Simulation summary

When monoclinic ZnGe2MoO8 (space group #3) is calculated with DFT (r2SCAN), the net magnetization is 0.0 μB/atom.

When hexagonal La3O4 (space group #194) is calculated with DFT (r2SCAN), the net magnetization is 0.0 μB/atom.

When CaCrSi2O6 (space group C2/c) is calculated with r2SCAN+U, the net magnetization is 0.0 μB/atom.

When MnRu2O6 (space group P42/mnm) is calculated with DFT (r2SCAN), the net magnetization is 0.0 μB/atom.

When Ag2TaSbO6 (space group Fmmm) is calculated with r2SCAN+rVV10, the net magnetization is 0.0 μB/atom.

When BiFe2TaO8 (space group Imm2) is calculated with r2SCAN+U, the net magnetization is 0.0 μB/atom.

When LiSrCuSnSe4 (space group I-4) is calculated with r2SCAN+rVV10, the net magnetization is 0.0 μB/atom.

We ran DFT (r2SCAN) on MnAlSi2 (space group P21/c) and found that its net magnetization is 0.0 μB/atom.

When monoclinic Cu2Ni2O5 (space group #13) is calculated with r2SCAN+U, the net magnetization is 0.0 μB/atom.

When monoclinic thionyl chloride (SOCl2) (space group #14) is calculated with HSE06+D3, the net magnetization is 0.0 μB/atom.

When tetragonal YMn2Si2 (space group #139) is calculated with DFT (r2SCAN), the net magnetization is 0.0 μB/atom.

When hexagonal CaMn3Pt2 (space group #191) is calculated with DFT (r2SCAN), the net magnetization is 0.0 μB/atom.

When tetragonal TiWN3 (space group #129) is calculated with DFT (r2SCAN), the net magnetization is 0.0 μB/atom.

When Be4Ni3Al5O16 (space group P1) is calculated with r2SCAN+U, the net magnetization is 0.1 μB/atom.

When monoclinic CrPoI (space group #12) is calculated with r2SCAN+rVV10, the net magnetization is 0.0 μB/atom.

When orthorhombic MgAuAl3 (space group #63) is calculated with DFT (r2SCAN), the net magnetization is 0.0 μB/atom.

When Al5Sb4P (space group Pna21) is calculated with r2SCAN+rVV10, the net magnetization is 0.0 μB/atom.

When orthorhombic Ca2Ru2O7 (space group #46) is calculated with DFT (r2SCAN), the net magnetization is 0.0 μB/atom.

We ran DFT (r2SCAN) on tetragonal Co2PdZn2 (space group #123) (remark: the magnetic order is undecided) and found that its net magnetization is 0.0 μB/atom.

When tetragonal AgNiF4 (space group #109) is calculated with DFT (r2SCAN), the net magnetization is 0.0 μB/atom.

We ran DFT (r2SCAN) on trigonal InMo2N3 (space group #164) and found that its net magnetization is 0.0 μB/atom.

We ran r2SCAN+U on orthorhombic NiHf2O5 (space group #63) and found that its net magnetization is 0.0 μB/atom.

We ran DFT (r2SCAN) on monoclinic Ba5CuC2O2 (space group #6) (remark: the magnetic order is undecided) and found that its net magnetization is 0.0 μB/atom.

We ran r2SCAN+rVV10 on Bi2PtO6 (space group P21/c) and found that its net magnetization is 0.0 μB/atom.

We ran DFT (r2SCAN) on rhombohedral Fe3Co (space group #166) and found that its net magnetization is 2.5 μB/atom. When Fe3Co (phase not stated) is measured, the saturation moment per atom is 2.5 μB (approximate peak value of Fe-Co alloys near this composition).

When YBi2SbTe6 (space group P21/c) is calculated with r2SCAN+rVV10, the net magnetization is 0.0 μB/atom.

We ran r2SCAN+rVV10 on hexagonal Be2CON2 (space group #185) and found that its net magnetization is 0.0 μB/atom.

When tetragonal Ba4Mn2Ta2O11F (space group #131) is calculated with DFT (r2SCAN), the net magnetization is 0.0 μB/atom.

We ran DFT (r2SCAN) on WCo6Si (space group P-6m2) (remark: the magnetic order is undecided) and found that its net magnetization is 0.7 μB/atom.

We ran DFT (r2SCAN) on orthorhombic RuSi3 (space group #64) and found that its net magnetization is 0.0 μB/atom.

When hexagonal Sc6RuTe2 (space group #189) is calculated with DFT (r2SCAN), the net magnetization is 0.0 μB/atom.

We ran DFT (r2SCAN) on cubic FeCoP (space group #216) and found that its net magnetization is 0.0 μB/atom.